Formula	Space group	System	Method	Remark	Result
rutile SnO2	P42/mnm	In on Sn's site next to In on Sn's site, charge +1, spin 3/2, about C1 symmetry, nucleus: Sn with 6 O at 2.01 to 2.16 Å, 5.17 Å from the atom with the most spin	PBEsol on HSE06 geometries	a lower, rearranged state exists; a state with opposed spins is lower; the ground state is unsure; not a gapped ground state in this method; the isotropic part lacks core polarization	¹¹⁹Sn isotropic hyperfine parameter 54.2 MHz; anisotropic part (A∥ − a)/2 of the ¹¹⁹Sn hyperfine interaction 1.33 MHz
HfZrO4	Pc	Sc on Hf's site next to Ta on Hf's site, an ordered alloy, in its lowest form at each charge	DFT-r2SCAN	the supercell may bias an open shell's anisotropy; not checked against measurements	lowest principal value of the elastic dipole tensor for q = +1, EF = E_VBM (positive = expansive) -4.9 eV; intermediate principal value of the elastic dipole tensor (positive = expansive) for charge state +1, Fermi level at the VBM -4.3 eV; largest principal elastic dipole component, q = +1, Fermi level referenced to and set at the VBM (positive sign for lattice dilation) -2.2 eV